First-principles data

Compound, Symmetry, System, Functional, Result, lab value
BaSrHf₂O₆, "Imm2, no. 44", at 5 GPa, vdW-DF-C09, calculated smallest direct gap 3.956 eV, -
beta-Sn₃N₄, -, uniaxial strain ε = -4.5% along [0001], PBE0@PBE, calculated smallest direct gap 1.908 eV, "unstrained Sn3N4 (γ, spinel, Fd-3m): band gap 1.55 eV"
Ni6Sn4C, P63/mmc, -, GGA-PBE, largest spin moment on one atom 0.000 μB, -
Ba₂Li₂CS, "P6̄m2, no. 187", -, PET-MAD-S 1.6 (machine-learned potential), volume 21.8 Å³ per atom, -
bronze-phase TiO₂, -, uniaxial strain ε = +3.6% along [010], GLLB-SC, hole mass (harmonic mean over directions) 3.916 m_e, "unstrained TiO2 (anatase, I41/amd): hole mass 0.8 m_e"
MgCdHgSe₃, "P3m1, no. 156", -, LDA, energy of formation -0.67 eV per atom, -
BaCaTi₂O₆, "Pmm2, no. 25", uniaxial strain ε = +1.5% along [010], GGA-PBE, "energy relative to the unstrained cell 1.420 meV/atom; uniaxial stress, positive in tension 2.230 GPa", -
cubic K₃Bi, "Fm3̄m, no. 225", -, LDA, calculated band gap 0.52 eV, -